Computed values

Compound, Space group, Theory, Result
La3WN5, No. 140, r2SCAN, in-plane electron effective mass m*_ab 1.4 m_e; electron effective mass along the c axis 1.7 m_e
ZrRhCu2, No. 139, r2SCAN, average interband contribution to Im(ε) in the 800–2500 nm range 11
Ca5Sn3, P63/mcm, r2SCAN, ΔE_f -0.7 eV atom⁻¹
CsNaZnTe2, No. 15, r²SCAN+rVV10, EFG V_zz (Te) -18.8 ×10²¹ V/m²; asymmetry parameter η of the Te EFG tensor 0.60